Q: What does GW (G0W0 from PBEsol) give for GaAl2P3 (I-4m2) (+1% biaxial strain in the (100) plane)?
A: The calculated lowest direct bandgap is 2.546 eV.

Q: What does rSCAN give for KNbSe3 (R3m)?
A: The calculated E_gap is 0.34 eV.